Computed values

According to DD-PBE0 on r2SCAN geometries, an isolated Sn atom dissolved in a-SiOₓ of composition x = 1.5 (charge state +1, EF at midgap, averaged over the lowest-energy site of each cell) (remark: not checked against measurements; the glass is a bond-switching model) has a solution energy (against a free Sn atom) of -0.20 eV.
According to r2SCAN on r2SCAN+rVV10 geometries, one Ne atom in FSG (SiOF) with 7 at.% F (modeled as Si36F8O68) (min.-energy site, 1 cell, d(center–nearest atom) = 3.12 Å in pristine glass, min. contact d(Ne···F) = 3.14 Å) (remark: not checked against measurements; the glass is a bond-switching model) has a solution energy (from the free gas, negative if bound) of -0.07 eV.
According to RPBE on rescaled r2SCAN geometries, He trapped at a vacancy of Si in TiSi2 [Fddd] (He next to 1 Ti, including the vacancy's formation, He taken from He gas, removed Si referred to the pure element) (remark: not checked against measurements) has a solution energy (without zero-point energy) of 3.82 eV and a solution energy (with zero-point energy from r2SCAN) of 3.91 eV.
According to PBEsol on r2SCAN geometries, an additional rhodium atom in the amorphous Si3N4 matrix (charge state +1, EF at midgap, averaged over the lowest-energy site of each cell) (remark: not checked against measurements; a learned potential made the glass; the guest binds to a flaw of the glass in some cells) has a solution energy (against bulk Rh) of 1.84 eV and a solution energy (against a free Rh atom) of -4.83 eV.
According to RPBE on rescaled r2SCAN geometries, S trapped at a vacancy of Ru in cubic RuAl (ruthenium monoaluminide) [No. 221] (S with 7 Ru and 4 Al neighbors, one Al leaving its site to form the antisite Al_Ru, incl. vacancy formation, μ_S from H2S consumed and H2 released, μ_Ru from pure Ru) (remark: not checked against measurements) has a solution energy (without zero-point energy) of 1.85 eV and a solution energy (with zero-point energy from r2SCAN) of 1.77 eV.
According to PBEsol on r2SCAN geometries, Na at an interstitial site (Na_i) in cubic TiN (titanium(III) nitride) [No. 225] (remark: not checked against measurements) has a solution energy (against bulk Na) of 10.10 eV.
At the r2SCAN level, an additional germanium atom in the amorphous Ta4N5 matrix (atom relaxed after insertion at the largest voids, unweighted mean over sites) (remark: not checked against measurements; a learned potential made the glass; the glass settled further at some sites) shows a solution energy (against bulk Ge) of 1.11 eV.
At the HSE06 on r2SCAN geometries level, an additional molybdenum atom in the amorphous Nb2O5 matrix (charge state +6, EF at midgap, averaged over the lowest-energy site of each cell) (remark: not checked against measurements; a learned potential made the glass) shows a solution energy (against a free Mo atom) of -11.35 eV.
According to r2SCAN+rVV10, one H2O molecule in a-AlN (min.-energy site, 1 cell, d(center–nearest atom) = 1.77 Å in pristine glass, min. contact d(H···N) = 1.47 Å) (remark: not checked against measurements; a learned potential made the glass; bonds of the glass change; for the intact gas, which may also react with the glass) has a solution energy (from the free gas, negative if bound) of 1.61 eV and a zero-point correction to the solution energy of 0.10 eV.
At the optB86b-vdW on r2SCAN geometries level, a Mn atom occupying an Al lattice site (MnAl) in tetragonal TiAl3 (titanium trialuminide) [No. 139] (most stable of the symmetry-inequivalent sites) (remark: not checked against measurements) shows a solution energy (against bulk Mn and bulk Al) of 1.07 eV.
At the r2SCAN on rescaled RPBE geometries level, C trapped at a vacancy in cubic Co (cobalt metal) [No. 225] (ferromagnetic host, carbon adjacent to 5 cobalt atoms, counting the energy to form the vacancy, supplied by CH4 giving off H2) (remark: not checked against measurements; this functional tends to overestimate metals' moments) shows a solution energy (without zero-point energy) of 4.31 eV and a solution energy (with zero-point energy from RPBE) of 3.74 eV.
According to RPBE on r2SCAN geometries, W on Ta's site in Ta2C [P-3m1] (rich limits set by the pure elements or spontaneous vacancies, ignoring other compounds) (remark: not checked against measurements) has a solution energy (Ta-rich, W from bulk W) of 0.82 eV and a solution energy (C-rich, W from bulk W) of -0.18 eV.
According to PBEsol on r2SCAN geometries, a Cu atom occupying a Zr lattice site (CuZr) in cubic ZrN (zirconium(III) nitride) [No. 225] (chemical potentials bounded by the elemental phases or spontaneous vacancy formation, competing compounds not considered) (remark: not checked against measurements) has a solution energy (Zr-rich, Cu from bulk Cu) of 3.99 eV and a solution energy (N-rich, Cu from bulk Cu) of 1.02 eV.
At the PBEsol on rescaled r2SCAN geometries level, C trapped at a vacancy of Al in Ni3Al [Pm-3m] (C next to 6 Ni, including the vacancy's formation, C taken from diamond, removed Al referred to the pure element) (remark: not checked against measurements; run without spin, though r2SCAN would give the crystal moments) shows a solution energy (without zero-point energy) of 3.26 eV.
At the RPBE on rescaled r2SCAN geometries level, H trapped at a vacancy of N in hexagonal VN (vanadium(III) nitride) [No. 187] (H coordination: 6 V + 8 N, incl. E_f of the N vacancy, μ_H from H2(g), μ_N from elemental N) (remark: not checked against measurements) shows a solution energy (without zero-point energy) of 3.13 eV and a solution energy (with zero-point energy from r2SCAN) of 3.17 eV.
At the PBEsol on r2SCAN geometries level, an extra Sb atom in amorphous Ta2N (relaxed from the largest voids, mean over sites) (remark: not checked against measurements; a learned potential made the glass; the glass settled further at some sites) shows a solution energy (against bulk Sb) of 0.15 eV.
At the r2SCAN+rVV10 level, one He atom in borophosphosilicate glass (Si28B6P4O75, B:P:Si = 3:2:14) (min.-energy site, 1 cell, d(center–nearest atom) = 3.08 Å in pristine glass, min. contact d(He···O) = 3.08 Å) (remark: not checked against measurements; the glass is a bond-switching model) shows a solution energy (from the free gas, negative if bound) of -0.06 eV and a zero-point correction to the solution energy of 0.02 eV.
According to optB86b-vdW on r2SCAN geometries, a Hf atom occupying a Sc lattice site (HfSc) in cubic Al3Sc (scandium trialuminide) [No. 221] (chemical potentials bounded by the elemental phases or spontaneous vacancy formation, competing compounds not considered) (remark: not checked against measurements) has a solution energy (Al-rich, Hf from bulk Hf) of -1.61 eV and a solution energy (Sc-rich, Hf from bulk Hf) of 0.31 eV.
At the PBEsol on r2SCAN geometries level, a single Cd atom inserted into an amorphous SiN:H network with 20 at.% H (q = 0, ensemble mean over amorphous models, lowest-energy site in each) (remark: not checked against measurements; the glass is a bond-switching model; the glass settled further in some cells) shows a solution energy (against bulk Cd) of 1.28 eV and a solution energy (against a free Cd atom) of 0.08 eV.
According to RPBE on rescaled r2SCAN geometries, S trapped at a vacancy in Mo [Im-3m] (S next to 13 Mo, including the vacancy's formation, S taken from H2S with release of H2) (remark: not checked against measurements) has a solution energy (without zero-point energy) of 1.66 eV and a solution energy (with zero-point energy from r2SCAN) of 1.56 eV.
At the r2SCAN+rVV10 level, one Kr atom in a-SiOCN (11 at.% H, Si40O40N18C10H14 supercell) (min.-energy site, 1 cell, d(center–nearest atom) = 2.99 Å in pristine glass, min. contact d(Kr···H) = 3.00 Å) (remark: not checked against measurements; the glass is a bond-switching model) shows a solution energy (from the free gas, negative if bound) of -0.32 eV and a zero-point correction to the solution energy of 0.01 eV.
According to DD-PBE0 on r2SCAN geometries, a single Ni atom inserted into an amorphous SiN:H network with 20 at.% H (charge state -1, EF at midgap, averaged over the lowest-energy site of each cell) (remark: not checked against measurements; the glass is a bond-switching model; the guest binds to a flaw of the glass in some cells) has a solution energy (against a free Ni atom) of -1.67 eV.
According to PBEsol on r2SCAN geometries, an extra Be atom in amorphous InGaZnO4 (charge +2, Fermi level at mid-gap, mean over cells' lowest sites) (remark: not checked against measurements; a learned potential made the glass) has a solution energy (against bulk Be) of -5.09 eV and a solution energy (against a free Be atom) of -9.07 eV.
According to RPBE on rescaled r2SCAN geometries, O at an interstitial site (O_i) in cubic Ta (elemental tantalum) [No. 229] (lowest-energy site, O coordinated by 6 Ta, O from H2O with H2 released) (remark: the same calculation in r2SCAN missed its lab check on heats of solution) has a solution energy (without zero-point energy) of -0.91 eV and a solution energy (with zero-point energy from r2SCAN) of -1.12 eV.
According to r2SCAN+rVV10 on r2SCAN geometries, an additional copper atom in the amorphous Y2Si2O7 matrix (charge state -1, EF at midgap, averaged over the lowest-energy site of each cell) (remark: not checked against measurements; a learned potential made the glass; the glass settled further in some cells) has a solution energy (against bulk Cu) of 3.20 eV and a solution energy (against a free Cu atom) of -0.94 eV.
At the r2SCAN on r2SCAN+rVV10 geometries level, one Ar atom in amorphous SiO2 of low density (at one cell's lowest site, centred 3.52 Å from the nearest atom of the undisturbed glass, closest contact Ar to O 3.52 Å) (remark: not checked against measurements; the glass is a bond-switching model) shows a solution energy (from the free gas, negative if bound) of -0.08 eV.
According to r2SCAN, an extra La atom in organosilicate glass (SiCOH) with CH2 as a quarter of its bridges (charge +1, Fermi level at mid-gap, mean over cells' lowest sites) (remark: not checked against measurements; the glass is a bond-switching model) has a solution energy (against bulk La) of -0.39 eV and a solution energy (against a free La atom) of -4.31 eV.
At the RPBE on rescaled r2SCAN geometries level, F trapped at a vacancy of Si in hexagonal TaSi2 (tantalum disilicide) [No. 180] (F neighboring 1 Si and 1 Ta, vacancy creation included, reference states: F2(g) for added F, elemental silicon for removed Si) (remark: not checked against measurements) shows a solution energy (without zero-point energy) of 0.54 eV and a solution energy (with zero-point energy from r2SCAN) of 0.57 eV.
According to r2SCAN+rVV10 on r2SCAN geometries, a single In atom inserted into an amorphous SiN:H network with 20 at.% H (charge state +2, EF at midgap, averaged over the lowest-energy site of each cell) (remark: not checked against measurements; the glass is a bond-switching model; the guest binds to a flaw of the glass in some cells) has a solution energy (against bulk In) of 3.02 eV and a solution energy (against a free In atom) of 0.38 eV.
At the PBEsol on r2SCAN geometries level, an additional copper atom in the amorphous Ni50Ta50 matrix (atom relaxed after insertion at the largest voids, unweighted mean over sites) (remark: not checked against measurements; a learned potential made the glass) shows a solution energy (against bulk Cu) of 0.64 eV.
According to r2SCAN, a Li atom occupying a Si lattice site (LiSi) in cubic CoSi2 (cobalt disilicide) [No. 225] (remark: not checked against measurements) has a solution energy (against bulk Li and bulk Si) of 1.60 eV.
According to PBEsol on r2SCAN geometries, a Fe atom occupying a Si lattice site (FeSi) in orthorhombic NiSi (nickel monosilicide) [No. 62] (chemical potentials bounded by the elemental phases or spontaneous vacancy formation, competing compounds not considered) (remark: not checked against measurements) has a solution energy (Ni-rich, Fe from bulk Fe) of 0.84 eV and a solution energy (Si-rich, Fe from bulk Fe) of 2.02 eV.